Calculated properties

formula & symmetry & system & theory & remark & result \\
\hline
Zr2TaSe5Te & P1, No. 1 & Va(Se)^{0} defect (site 4 of 5), 36-atom cell & r2SCAN+rVV10 & - & DOS within ~0.4 eV of EF 0.372 states/eV per atom \\
AlB2-type magnesium diboride & P6/mmm, No. 191 & Cu(Mg) defect, 4.17% Cu & HSE12 & doubtful: the k-mesh, or the interpolation on it, may be too coarse & DOS within ~0.4 eV of EF 0.162 states/eV per atom \\
Ag2ZnSiS2Te2 & Fmm2, No. 42 & - & optB88-vdW & - & DOS within ~0.4 eV of EF 0.082 states/eV per atom \\
LiW15 & R-3m & close pair & r2SCAN meta-GGA & - & DOS within ~0.4 eV of EF 0.459 states/eV per atom \\
Sc2SnS4 & P4/mmm, No. 123 & N(S) defect (next to 4 Sc and 2 Sn), 6.25% N & DFT (PBEsol) & - & DOS within ~0.4 eV of EF 0.290 states/eV per atom \\
TaV5CrGa & Pmm2 & - & DFT (PBEsol) & - & DOS within ~0.4 eV of EF 1.046 states/eV per atom; Voigt–Reuss–Hill shear modulus 81.60 GPa; VRH-averaged elastic modulus E 215.5 GPa; Γ-point frequency of the computational cell's topmost phonon branch 343.0 cm⁻¹; mixing energy relative to V6CrGa and Ta6CrGa in the Pm-3 structure 31.67 meV atom⁻¹; Poisson's ratio (Hill) 0.320 \\
MoN (molybdenum mononitride) & P3m1, No. 156 & Sb(Mo) defect, 1 in 18 & r2SCAN meta-GGA & - & DOS within ~0.4 eV of EF 0.524 states/eV per atom \\
Sn2Mo2S7Te & Cm, No. 8 & W(Mo) defect, 1 in 6 & r2SCAN+D3(BJ) & - & DOS within ~0.4 eV of EF 0.368 states/eV per atom \\
ScHfN2 & P4/mmm & - & HSE06 hybrid DFT & - & DOS within ~0.4 eV of EF 0.186 states/eV per atom \\
PdSe (palladium monoselenide) & P4_2/m, No. 84 & Y(Pd) defect (site 1 of 3), 1 in 16 & DFT (PBEsol) & - & DOS within ~0.4 eV of EF 0.223 states/eV per atom \\
CoAu2CuSn4 & P2/m, No. 10 & Cd(Cu) defect, 1 in 4 & HISS & - & DOS within ~0.4 eV of EF 0.324 states/eV per atom \\
ThBrCl & P2_1/m, No. 11 & - & optB86b-vdW & - & DOS within ~0.4 eV of EF 0.474 states/eV per atom \\